formula & space group & system & theory & formation energy [eV per atom] & observed \\
\hline
alpha-silver antimony sulfide & C2/c & initial space group C2/c & DFT (r2SCAN) & -0.3 & AgSbS2 (phase not stated): formation enthalpy -103 kJ/mol (298 K, EMF) \\